First-principles data

otherwise clean Si(001)-2×1, strained by +1.5% in its plane, reaction SiH2* → SiH* + H* (decomposition of an adsorbed fragment; the group's H moves to a surface Si atom that is bonded to its site) bridging neighbouring atoms of two dimers in one row (Si and Si), 2.44 nm² cell; rev-vdW-DF2//r2SCAN+rVV10 (remark: not checked against measurements; a bare dimer is flat rather than buckled in some state; a state with two lone dangling bonds may have a lower, spin-polarized form; on this stretched face a flat dimer may be lower); reaction energy (ΔE_rxn) 0.13 eV